Calculated properties

- wurtzite gallium(III) arsenide (P6_3mc), (10-10) facet, d_slab = 10.6 Å: PET-MAD-S 1.6 (machine-learned potential) surface energy 0.6 J/m2 [experimental value: GaAs (zinc-blende, F-43m): surface energy 0.86 J/m² ((110) face)]
- wurtzite mercuric telluride (P6_3mc), (10-10) facet, d_slab = 8.0 Å: CHGNet 0.3.0 (machine-learned potential) surface energy 0.0 J/m2
- Sr2Pt2Cd (Immm), (100) facet, d_slab = 4.5 Å: r²SCAN (remark: doubtful: it includes the strain energy of another functional's geometry) surface energy 0.7 J/m2
- PtNiSi2 (Pmn21), (100) surface, 3.5 Å film: GGA-PBEsol surface energy 1.9 J/m2
- niobium dioxide (C2/m), (100) facet, d_slab = 12.4 Å: CHGNet 0.3.0 (machine-learned potential) surface energy 0.9 J/m2
- zirconium diarsenide (Pnma), (010) facet, d_slab = 3.6 Å: DFT-LDA surface energy 1.3 J/m2
- wurtzite indium(III) antimonide, (11-20) facet, d_slab = 7.0 Å: SevenNet-l3i5 (machine-learned potential) surface energy 0.3 J/m2
- hexagonal Pd2Ge (P-62m), (10-10) surface, 11.6 Å film: PET-OMAD-S (machine-learned potential) surface energy 1.5 J/m2
- Lu2Pt2BiSb (R3m), (11-20) facet, d_slab = 4.6 Å: GGA-PBE (remark: doubtful: it includes the strain energy of another functional's geometry) surface energy 1.1 J/m2
- nickel monosilicide (Pmmn), (001) facet, d_slab = 9.4 Å: RPBE surface energy 1.8 J/m2
- MgZn5O6 (C2), (100) facet, d_slab = 9.7 Å: rigid-ion Morse (force field) surface energy 1.3 J/m2
- 4H-zinc(II) sulfide (P6_3mc), (11-20) facet, d_slab = 9.6 Å: GGA-PBE surface energy 0.4 J/m2